rhombohedral CaSnGeP2 [R3m, No. 160] by LAK (remark: doubtful) => refractive index at 589 nm 4.150
BiSbSeTe2 [R-3m], sheet, 1 layer by rVV10 (remark: doubtful) => ionization energy 5.35 eV
Ti2Ir6B [Fm-3m], Nb substituting for Ti, 1 in 8 by DFT (LDA) => density of states within about 0.4 eV of the Fermi level 0.426 states/eV per atom
orthorhombic TaNi5 [Cmmm, No. 65] by EAM (force field) => shear modulus (Hill average) 89.14 GPa, Young's modulus (Hill average) 233.4 GPa, Poisson's ratio (Hill average) 0.309, longitudinal speed of sound in a polycrystal 5.330 km/s, transverse speed of sound in a polycrystal 2.802 km/s, elastic Debye temperature 412.5 K
tetragonal Y2Pd2Ga [P4/mbm, No. 127], (101) face, 11.5 Å thick film by r²SCAN+D3(BJ)-ATM => density of states within about 0.2 eV of the Fermi level 0.585 states/eV per atom
orthorhombic AgCu5 [Cmmm, No. 65], (100) face, 10.9 Å thick film by BEEF-vdW (remark: doubtful: it includes the strain energy of another functional's geometry) => surface energy 1.17 J/m2
Sc8TaSbS4 [Amm2] by PET-MAD-S 1.6 (machine-learned potential) => volume 20.7 Å³/atom
Ga2SeS [R3m], sheet, 2 layers by rev-vdW-DF2 (remark: doubtful) => electron affinity 4.05 eV
MgZnSiO4 [Cm] by r²SCANh => computed widest gap near the Fermi level 3.929 eV, computed gap between filled and empty levels 3.929 eV
Ti2Bi [I4/mmm], (100) surface, 6.1 Å film by DFT-HSE06 (remark: doubtful: it includes the strain energy of another functional's geometry) => surface energy 1.39 J/m2
alpha-lead(IV) oxide, Ni incorporated on the Pb sublattice (Ni(Pb)), site fraction 1/8 by DFT-PBEsol => substitution energy 1.79 eV
orthorhombic Ti7VSi8 [Pmmm, No. 47], Al incorporated on the Si sublattice (Al(Si)) (next to 4 Si, 7 Ti and 1 V), site fraction 1/16 by DFT-r2SCAN => density of states within about 0.4 eV of the Fermi level 0.582 states/eV per atom
MnBi2GeS6 [R3], neutral Mn-on-Bi antisite (site 2 of 2), 30-atom cell by rMS-RPBEl (remark: not the ground state; doubtful: the moment doesn't fit the electron count, so bands are partly filled on this k-mesh) => computed gap between filled and empty levels 0.000 eV
trigonal RuAgCu2 [P3m1, No. 156], (11-20) face, 8.0 Å thick film by DFT-HSE06 => net magnetic moment 0.36 μB/atom
tetragonal Nb4O5 [P4_2/nmc, No. 137], (001) face, 7.2 Å thick film by PBEsol+DMFT => largest lasting moment of a d shell in the paramagnet 0.069 μB, largest instantaneous moment of a d shell 1.593 μB, mass enhancement of the quasiparticles 1.112
Ba6RhSb2 [P31m], neutral N interstitial, 27-atom cell, from the pure elements by SOGGA (remark: doubtful: it includes the strain energy of another functional's geometry) => formation energy -1.47 eV